Calculated properties

amorphous HfO₂ with 6.7×10¹⁴ OH/cm², reaction O-H* + ZrCl4 → O-ZrCl3* + HCl at a full inhibitor layer of (dimethylamino)trimethylsilane (bound by SiMe3(NMe2) + H* → SiC3H9* + C2H7N; 2.5 per nm²), 1.19 nm² supercell, gas pressure 10 Pa by transition-state theory on HSE06-D3(BJ)//r2SCAN+rVV10 (remark: not checked against measurements; one patch of a glass that a learned potential made; with estimated vibrations) => Arrhenius activation energy of the reaction from the adsorbed state (250 °C) 0.95 eV, log10 of the rate constant of the reaction from the adsorbed state in s⁻¹ (250 °C) 3.9, log10 of the reverse rate constant in s⁻¹ (250 °C) 10.0, log10 of the reaction probability per collision (250 °C) -1.0